First-principles data

crystal & case & method & remark & result \\
\hline
restructured clean m-HfO2(001) after substituting 2 Cl for each of 0.9 O atoms per nm² & 1.05 nm² cell & r2SCAN+rVV10 & from a provisional projection & mean ICOHP of the intact back bonds to O before the modification (surface Hf bonded to 1 Cl of the added atoms) -5.12 eV; mean ICOHP of the intact back bonds to O after the modification (surface Hf bonded to 1 Cl of the added atoms) -5.28 eV \\
Br-substituted, OH-terminated amorphous InGaZnO4 (rearranged, 5.2 OH nm⁻² replaced) & 1.16 nm² cell & r2SCAN+rVV10 & a rebuilt layer, which a real surface needn't reach; from a provisional projection; one patch of a glass that a learned potential made & mean ICOHP of the intact back bonds to O before the modification (surface In bonded to 2 Br of the added atoms) -3.37 eV; mean ICOHP of the intact back bonds to O after the modification (surface In bonded to 2 Br of the added atoms) -3.71 eV \\
OH-terminated α-quartz SiO2(0001) (9.7 geminal OH per nm²) after uptake of 5.6 HCl per nm² & 1.44 nm² cell & r2SCAN+rVV10 & from a provisional projection & mean ICOHP of the intact back bonds to O before the modification (surface Si bonded to 1 Cl of the added atoms) -8.92 eV; mean ICOHP of the intact back bonds to O after the modification (surface Si bonded to 1 Cl of the added atoms) -8.85 eV \\
initially adsorbate-free β-Ga2O3(010) surface in a rearranged configuration, with O atoms replaced at an areal density of 0.7 nm⁻², each by 2 Br & 1.37 nm² cell & r2SCAN+rVV10 & a rebuilt layer, which a real surface needn't reach; from a provisional projection & mean ICOHP of the intact back bonds to O before the modification (surface Ga bonded to 1 Br of the added atoms) -4.53 eV; mean ICOHP of the intact back bonds to O after the modification (surface Ga bonded to 1 Br of the added atoms) -5.40 eV \\
clean rutile TiO2(110) surface after O → 2 F exchange at 5.2 O sites per nm² & 1.15 nm² cell & r2SCAN+rVV10 & from a provisional projection; sensitive to the slab's thickness & mean ICOHP of the intact back bonds to O before the modification (surface Ti bonded to 1 F of the added atoms) -4.30 eV; mean ICOHP of the intact back bonds to O after the modification (surface Ti bonded to 1 F of the added atoms) -4.19 eV \\
otherwise bare amorphous Al2O3 slab carrying 0.9 adsorbed HCl per nm² & 1.11 nm² cell & r2SCAN+rVV10 & a rebuilt layer, which a real surface needn't reach; from a provisional projection; one patch of a glass that a learned potential made & mean ICOHP of the intact back bonds to O before the modification (surface Al bonded to 1 Cl of the added atoms) -6.67 eV; mean ICOHP of the intact back bonds to O after the modification (surface Al bonded to 1 Cl of the added atoms) -5.71 eV \\